{"formula": "CoBiAs", "sg": "P21/c", "xc": "r2SCAN", "B0 [GPa]": 109}
{"formula": "Ag2Ca3F8", "sg": "P2/m", "xc": "r2SCAN", "calculated energy gap [eV]": 2.65}
{"formula": "CdHgNa2F8", "sg": "P-1", "xc": "r2SCAN", "Drude plasma energy ħΩ_p [eV]": 0.38, "RMS Fermi velocity [×10⁵ m/s]": 0.80, "product of electrical resistivity ρ and carrier mean free path λ [×10⁻¹⁶ Ω m²]": 300, "lowest free-carrier plasma energy [eV]": 0.09, "maximum plasma frequency [eV]": 0.63, "resistivity scaling figure of merit ρλ for the best axis [×10⁻¹⁶ Ω m²]": 116}
{"formula": "PdLa3N", "sg": "Pnma", "xc": "r2SCAN", "bare Drude plasma energy [eV]": 2.39, "minimum unscreened ħω_p over polarizations [eV]": 2.13, "lowest bulk plasmon energy [eV]": 11.34, "quasi-static Q_LSPR (−ε1/ε2) at 633 nm": 0.23, "absorptance averaged over the solar spectrum in the opaque limit [%]": 47, "T_vis of a 10 nm film [%]": 41}
{"formula": "BiKRbCs", "sg": "F-43m", "xc": "r2SCAN shifted to the HSE06 gap + SOC", "direct optical absorption coefficient α at λ = 589 nm [per μm]": 26, "ideal solar cell efficiency η (thickness L = 0.5 μm, direct absorption) [%]": 19.2}
{"formula": "AgAs2O6", "sg": "C2/c", "xc": "r2SCAN", "electron effective mass [m₀]": 4.50}
{"formula": "Zn8AgCu2", "sg": "C2/m", "xc": "r2SCAN", "lightness in the CIE L*a*b* color space": 89, "CIELAB red-green coordinate a*": 1, "CIELAB b* (+ yellow, − blue)": 0.00, "CIELAB chroma C*": 1}
{"formula": "ZrMgSb2", "sg": "P-3m1", "xc": "r2SCAN+rVV10", "N(EF) including spin-orbit coupling [per eV per atom]": 0.32}
{"formula": "Ca(IO3)2·H2O", "sg": "P21/c", "xc": "r2SCAN shifted to the HSE06 gap", "direct absorption edge (α = 1 μm⁻¹) [eV]": 5.18, "calculated E_onset − Eg [eV]": 0.07, "direct absorption edge (α = 10 μm⁻¹) [eV]": 5.61, "direct optical absorption coefficient α at λ = 589 nm [per μm]": 0.00, "ideal solar cell efficiency η (thickness L = 0.5 μm, direct absorption) [%]": 0.0}
{"formula": "Ga3RhSc8", "sg": "P63mc", "xc": "r2SCAN", "intensity reflection coefficient at 450 nm [%]": 46, "intensity reflection coefficient at 550 nm [%]": 53, "intensity reflection coefficient at 633 nm [%]": 52, "intensity reflection coefficient at 650 nm [%]": 53}
{"formula": "Pt2PdCa2", "sg": "Immm", "xc": "r2SCAN", "bare Drude plasma energy [eV]": 3.69, "minimum unscreened ħω_p over polarizations [eV]": 2.82, "lowest bulk plasmon energy [eV]": 9.24, "quasi-static Q_LSPR (−ε1/ε2) at 633 nm": 0.10, "absorptance averaged over the solar spectrum in the opaque limit [%]": 48, "T_vis of a 10 nm film [%]": 42}
{"formula": "CuRhFe2", "sg": "P4/mmm", "xc": "r2SCAN", "Fe-3d N(EF) per eV per Fe atom": 0.67, "Rh-4d N(EF) per eV per Rh atom": 0.36, "Cu-3d N(EF) per eV per Cu atom": 0.13}
{"formula": "Ag3GaS3", "sg": "P21/c", "xc": "r2SCAN", "energy above hull (E_hull) [meV atom⁻¹]": 39, "cohesive energy [eV per atom]": 3.28, "calculated density [g/cc]": 5.64}
{"formula": "Cu2CeNaCl8", "sg": "P-1", "xc": "r2SCAN+U", "average Bader charge of Na [e]": 0.89, "average Bader charge of Ce [e]": 2.23, "average Bader charge of Cu [e]": 0.88, "average Bader charge of Cl [e]": -0.61}
{"formula": "C13H16ClNOS", "sg": "P-1", "xc": "r2SCAN+rVV10 shifted to the HSE06 gap", "n(0)": 1.75, "ion-clamped dielectric constant": 3.07, "589 nm refractive index": 1.79, "birefringence Δn at long wavelengths": 0.140, "double refraction for 589 nm light": 0.151, "Vd": 28}
{"formula": "BaP", "sg": "Pbca", "xc": "r2SCAN+rVV10", "elastic modulus c44 [GPa]": 7.0, "elastic modulus c55 [GPa]": 21.5, "elastic modulus c66 [GPa]": 17.2}
{"formula": "La3Pt2B2N3", "sg": "I4/mmm", "xc": "r2SCAN", "intensity reflection coefficient at 450 nm [%]": 28, "intensity reflection coefficient at 550 nm [%]": 26, "intensity reflection coefficient at 633 nm [%]": 26, "intensity reflection coefficient at 650 nm [%]": 26}
{"formula": "Au4Sr3Ge4", "sg": "Immm", "xc": "r2SCAN", "Sr-4d N(EF) per eV per Sr atom": 0.45, "Au-5d N(EF) per eV per Au atom": 0.13, "Ge-4s N(EF) per eV per Ge atom": 0.031, "Ge-4p N(EF) per eV per Ge atom": 0.57}
{"formula": "Ru3Nb2Mg", "sg": "P4/mmm", "xc": "r2SCAN", "imaginary part of the interband dielectric function at 3 eV": 27, "imaginary part of the interband dielectric function at 5 eV": 15}
{"formula": "MnAcGeO5", "sg": "C2/c", "xc": "r2SCAN+U", "number of electrons in occupied 3d states per Mn atom": 4.9, "Mn 3d-band center vs. VBM (occupied states) [eV]": -3.00, "number of electrons in occupied 6d states per Ac atom": 1.0, "Ac 6d-band center vs. VBM (occupied states) [eV]": -3.11, "number of electrons in occupied 5f states per Ac atom": 0.4, "Ac 5f-band center vs. VBM (occupied states) [eV]": -2.64}
{"formula": "AlMgBa2", "sg": "Cmcm", "xc": "r2SCAN", "number of electrons in occupied 5p states per Ba atom": 6.0, "occupied Ba 5p band centre relative to EF [eV]": -14.33, "number of electrons in occupied 3p states per Al atom": 3.5, "occupied Al 3p band centre relative to EF [eV]": -1.13}
{"formula": "Sn2Pd6Te", "sg": "P-62m", "xc": "r2SCAN", "bare Drude plasma energy [eV]": 4.83, "minimum unscreened ħω_p over polarizations [eV]": 4.53, "lowest bulk plasmon energy [eV]": 13.04, "quasi-static Q_LSPR (−ε1/ε2) at 633 nm": 0.38, "absorptance averaged over the solar spectrum in the opaque limit [%]": 39, "T_vis of a 10 nm film [%]": 31}
{"formula": "YScSb2", "sg": "Pmmn", "xc": "r2SCAN+rVV10", "N(EF) including spin-orbit coupling [per eV per atom]": 0.14}
{"formula": "CaRh3GaGe", "sg": "P-6m2", "xc": "r2SCAN", "elastic modulus c11 [GPa]": 217, "elastic modulus c12 [GPa]": 74.2, "elastic modulus c13 [GPa]": 119, "elastic modulus c33 [GPa]": 285, "elastic modulus c44 [GPa]": 83.6}
{"formula": "K4Er(P3O9)2Cl·3H2O", "sg": "P63/m", "xc": "r2SCAN", "electron effective mass [m₀]": 0.55}
{"formula": "La2Ir4Ge3Sb", "sg": "P-4m2", "xc": "r2SCAN", "σ_abs/V for a small spherical nanoparticle in water at λ = 400–700 nm [μm²/μm³]": 16, "σ_abs/V for a small spherical nanoparticle in water at λ = 700–1350 nm [μm²/μm³]": 5.7}
{"formula": "UCaNaCl6", "sg": "P-31c", "xc": "r2SCAN+U", "V/N [Å³/atom]": 29.2}
{"formula": "Li2ThS3", "sg": "C2/m", "xc": "r2SCAN", "E(VB) − E(VB−1) [eV]": 0.03}
{"formula": "TiZrGe", "sg": "P-62m", "xc": "r2SCAN", "real part of the relative permittivity at 633 nm": -4.0, "ε″(633 nm)": 18}
{"formula": "InRhTb4", "sg": "F-43m", "xc": "r2SCAN", "density of electronic states at εF [per eV per atom]": 0.56}
{"formula": "TlAs2O6", "sg": "P-31m", "xc": "r2SCAN", "Pugh's ratio B/G": 2.28, "longitudinal wave speed cL [km/s]": 4.91, "vt [km/s]": 2.58, "mean acoustic wave velocity [km/s]": 2.89, "ΘD [K]": 369, "minimum lattice thermal conductivity κ_min [W/(m·K)]": 1.0}
{"formula": "Ca2Pd4Sb3As", "sg": "P-4m2", "xc": "r2SCAN", "T_vis of a 10 nm film [%]": 53, "width of the hyperbolic region [eV]": 0.00, "average imaginary part of the interband relative permittivity (800–2500 nm)": 40}